DFT results

otherwise H-terminated Ge(001)-(2×1), reaction GeH2* → Ge* + H2(g) (elimination from an adsorbed fragment; the group's H leaves with one of its own H atoms) bridging neighbouring atoms of two dimers in one row (Ge and Ge), A = 2.56 nm² per surface cell / transition-state theory on ωB97M-V//r2SCAN+rVV10 (remark: not checked against measurements) / lg(k/s⁻¹) at 300 °C: -1.3 / lg(k/s⁻¹) at 400 °C: 0.9 / lg(k/s⁻¹) at 500 °C: 2.6
gas-phase ligand exchange Ni(acac)2 + SiH3N(CH3)2 → Ni(N(CH3)2)(acac) + SiH3OC(CH3)(CHC(CH3)(O)), acac: acetylacetonate / PW6B95-D3(BJ)//ωB97X-D3(BJ) (remark: not checked against measurements; a ground state's spin is unsure; a far lower saddle may exist) / enthalpy of the activated complex at 298 K relative to the separated-reactant asymptote (triplet route, elementary step 1 of 2): 42.7 kJ/mol
CdI2-type hafnium disulfide, interstitial Ag / DD-RSH-CAM / shortest Ag–S separation, defect charge +1: 2.64 angstrom
amorphous In-Ga-Zn-O (In:Ga:Zn = 2:3:1), In atom (bonded to 6 O; 2.82 Å from the defect) at an O vacancy holding two H (charge +2; as one H on metal and a hydroxyl; the missing O was bonded to 2 In and 1 Ga; nearest metals Ga at 1.8 Å, In at 2.1 Å, In at 2.5 Å, Ga at 2.9 Å and Zn at 3.1 Å) / LAK on r2SCAN geometries (remark: such values missed their lab check, which had only other elements; a learned potential made the glass) / ¹¹⁵In NQCC (C_Q): 214 MHz
Sn substituting for Ni at the Σ9 (221)[1-10] symmetric tilt grain boundary in CsCl-type NiAl, replacing the least crowded nickel atom, one solute atom for every 0.74 nm² / r²SCAN (remark: not checked against measurements) / solute segregation energy, referenced to a substitutional site in bulk NiAl (negative values favour segregation): -1.08 eV
a-InGaO (In:Ga = 1:1), O atom (bonded to 1 In and 2 Ga; 2.80 Å from the defect) at an O vacancy with one H 4.3 Å away (charge -1; as H on metal; the missing O was bonded to 1 In and 2 Ga; the metals nearest to the vacant site are Ga at 1.6 Å, Ga at 1.7 Å, In at 1.8 Å, Ga at 2.7 Å and Ga at 4.2 Å) / HSE06 on r2SCAN geometries (remark: such values missed their lab check; a learned potential made the glass; metals trap two of the electrons, and in HSE06 such forms are almost never as stable as charge +1) / nuclear quadrupole coupling constant C_Q of ¹⁷O: 5.21 MHz
wurtzite AlN (P63mc), Be on Al's site next to Zn on Al's site, in its lowest form at each charge / r²SCAN (remark: the pair may not be bound; not checked against measurements) / relaxation volume for q = -2, E_F at the VBM: 0.4 Å^3 / relaxation volume of the defect with charge -2, electron chemical potential at the CBM: -13.1 Å^3 / strain derivative of the defect formation energy, dE_f/dε, for biaxial tension in the (001) plane, q = -2, E_F at the VBM: -207 meV/% / lowest slope of formation energy vs. tensile strain among defect orientations, uniaxial stress along [100], charge -2, Fermi level at the valence band maximum: -76 meV/% / max. dE_f/dε over orientations (uniaxial stress ∥ [100], tensile ε > 0, q = -2, E_F = E_VBM): -73 meV/%
Zn substituting for Si near the a-SiO2/a-InGaZnO4 interface, d = 2.3 Å from interface 1 into a-SiO2, local coordination 4 × O / HISS (remark: one site in one model; the same calculation in HSE06 missed its lab check) / E(-1/-2) − E_V, with E_V of amorphous InGaZnO4: 3.43 eV
alpha-Al2O3 (R-3c), La on Al's site, in its lowest form at each charge / DD-r2SCAN (remark: not checked against measurements) / relaxation volume ΔV_rel of the 0 charge state: 18.0 Å^3 / strain derivative of the formation energy in charge state 0 under tensile biaxial strain in the (001) plane: -657 meV/% / ∂E_form/∂ε for [100] uniaxial loading with free lateral relaxation, tensile strain positive, charge 0: -232 meV/%
Ni_i in amorphous Al2SiO5, q = +1, mean over supercells / PBEsol on r2SCAN geometries (remark: not checked against measurements; a learned potential made the glass) / activation barrier for moving 10 Å from the ground-state site: 1.33 eV
intermediate of the gas-phase silylation Mo(N(CH3)2)4 + SiH2Cl2 → Mo(N(CH3)2)3(SiHCl2) + HN(CH3)2, singlet spin state, no reacting bonds other than Mo–N (old) and H–N (new) / ωB97X-D3(BJ) / Mo–N separation for the bond that undergoes scission in the reaction: 2.21 angstrom / molybdenum-nitrogen bond order from Mayer analysis for the bond that the reaction breaks: 0.47 / H–Si separation for the bond that undergoes scission in the reaction: 2.74 angstrom / hydrogen-silicon bond order from Mayer analysis for the bond that the reaction breaks: 0.00 / d(Mo–Si) for the bond formed by the reaction: 3.82 angstrom / MBO(Mo–Si) for the bond formed during the reaction: 0.09
wurtzite-type ZnO with cadmium substituted on 8.33% of the cation sites, (0001) epitaxial film, -1% biaxial strain, alloy modeled by one Zn44Cd4O48 SQS / r2SCAN+rVV10 / ECN(Zn): 4.0 / d_mean(Zn), bond length: 1.963 angstrom / ECN(Cd): 4.0 / d_mean(Cd), bond length: 2.159 angstrom / ECN(O): 3.9 / d_mean(O), bond length: 1.972 angstrom